optB88-vdW//rev-vdW-DF2 gives CNH2(a) → CNH(a) + H(a) on the Ru(0001) facet (remark: the same calculation in rev-vdW-DF2 missed its lab check) an activation barrier relative to the adsorbed reactant of 1.23 eV.
rev-vdW-DF2 predicts that CH3C(CH)CH3* decomposition to CH3C(C)CH3* + H* over Mo/N-terminated β-Mo2N(001) (remark: this method missed its lab check) has an activation barrier relative to the adsorbed reactant of 0.19 eV.
r2SCAN+rVV10//rev-vdW-DF2 gives loss of one Br atom from adsorbed SiBrCl2 to the surface, forming SiCl2* and Br*, on Si-terminated WSi2(112) in the tetragonal phase (remark: the same calculation in rev-vdW-DF2 missed its lab check; the saddle is mainly another motion than the bond's breaking) an activation barrier relative to the adsorbed reactant of 0.18 eV.
optB88-vdW//rev-vdW-DF2 gives CH3CH2CH2CH3(a) → CH3CH2CH2CH2(a) + H(a) on the Ni(111) facet (remark: the same calculation in rev-vdW-DF2 missed its lab check) an activation barrier relative to the adsorbed reactant of 0.87 eV and an apparent activation barrier, referenced to the gas-phase reactant of 0.29 eV.
RPBE//rev-vdW-DF2 gives scission of AlH3I* into AlH2I* and H* on γ-TiAl(110) terminated by Al (remark: a bond is so stretched that an adsorbate may be little more than its pieces) an activation barrier relative to the adsorbed reactant of 0.20 eV.
RPBE//rev-vdW-DF2 gives dissociation of adsorbed SiC into C and Si adatoms on the Al-terminated RuAl(100) surface an activation barrier relative to the adsorbed reactant of 0.74 eV.
optB88-vdW//rev-vdW-DF2 gives CH2CHO(a) → CH2CO(a) + H(a) on the Mo(110) facet (remark: the same calculation in rev-vdW-DF2 missed its lab check) an activation barrier relative to the adsorbed reactant of 0.59 eV.
r2SCAN+rVV10//rev-vdW-DF2 gives BH2Cl(a) → BHCl(a) + H(a) on the Rh(211) facet (remark: the same calculation in rev-vdW-DF2 missed its lab check; the slab's lower magnetic state isn't used) an activation barrier relative to the adsorbed reactant of 0.04 eV and an apparent activation barrier, referenced to the gas-phase reactant of -2.87 eV.
RPBE//rev-vdW-DF2 predicts that the bond-breaking step that turns adsorbed CH3C(N)NCH(CH2)CH2 into adsorbed CH3C(N)NCH(CH)CH2 plus hydrogen adatom on Al/Co-terminated CoAl(110) has an activation barrier relative to the adsorbed reactant of 0.52 eV.
optB88-vdW//rev-vdW-DF2 predicts that the MoSi2(10-11) surface reaction HCO* → CH* + O* (hexagonal crystal structure, Si-terminated slab) (remark: the same calculation in rev-vdW-DF2 missed its lab check) has an activation barrier relative to the adsorbed reactant of 0.42 eV.
rev-vdW-DF2 predicts that the reaction Al(CH3)F2* → AlF2* + CH3* on Al/Ir-terminated IrAl(110) (remark: this method missed its lab check; an earlier saddle may be higher; only an estimate, as no saddle converged) has an activation barrier relative to the adsorbed reactant of 0.19 eV and an apparent activation barrier, referenced to the gas-phase reactant of -1.85 eV.
RPBE//rev-vdW-DF2 predicts that the reaction Al(CH3)Cl* → Al(CH3)* + Cl* on Cu(111) (remark: the saddle has no imaginary mode on a rigid slab) has an activation barrier relative to the adsorbed reactant of 0.37 eV.
optB88-vdW//rev-vdW-DF2 gives AlHCl(ads) → AlCl(ads) + H(ads) on Al-terminated Al3Ti(110) (remark: the same calculation in rev-vdW-DF2 missed its lab check) an activation barrier relative to the adsorbed reactant of 0.37 eV.
r2SCAN+rVV10//rev-vdW-DF2 predicts that dissociation of adsorbed cyclo[CH(SiCl2)CHCHCHCH] into cyclo[CH(SiCl)CHCHCHCH]* and Cl* on Co/Si-terminated CoSi(100) (remark: the same calculation in rev-vdW-DF2 missed its lab check; the slab's lower magnetic state isn't used) has an activation barrier relative to the adsorbed reactant of 0.08 eV.
r2SCAN+rVV10//rev-vdW-DF2 predicts that the reaction Sc(Cp)* → Sc* + (Cp)* on Al/Sc-terminated Al3Sc(111) (remark: the same calculation in rev-vdW-DF2 missed its lab check; a much lower path may exist; DFT didn't follow the whole path) has an activation barrier relative to the adsorbed reactant of 2.22 eV.
rev-vdW-DF2 gives decomposition of adsorbed Ir(CH2CHCH2)2(CH2CHCH) to adsorbed Ir(CH2CHCH2)2 and adsorbed CH2CHCH on the Ir(211) surface (remark: this method missed its lab check) an activation barrier relative to the adsorbed reactant of 0.20 eV.